Computed values

NaYCdF6 (space group P3) by DFT (r2SCAN) -> average Bader volume per Na atom 8.3 Å³, average Bader volume per Y atom 11.4 Å³, average Bader volume per Cd atom 12.9 Å³, average Bader volume per F atom 12.5 Å³
C16H17IO3 (space group #2) by r2SCAN+rVV10 -> average Bader volume per C atom 9.1 Å³, average Bader volume per H atom 6.6 Å³, average Bader volume per O atom 15.5 Å³, average Bader volume per I atom 45.8 Å³
C6H16N2O7P2Zn (space group #2) by r2SCAN+rVV10 -> average Bader volume per N atom 8.6 Å³, average Bader volume per H atom 4.7 Å³, average Bader volume per Zn atom 10.7 Å³, average Bader volume per C atom 8.4 Å³, average Bader volume per P atom 3.4 Å³, average Bader volume per O atom 17.1 Å³
Rb2Ag(BF4)F2 (space group P1) by DFT (r2SCAN) -> average Bader volume per Rb atom 25.1 Å³, average Bader volume per Ag atom 24.3 Å³, average Bader volume per B atom 1.0 Å³, average Bader volume per F atom 15.6 Å³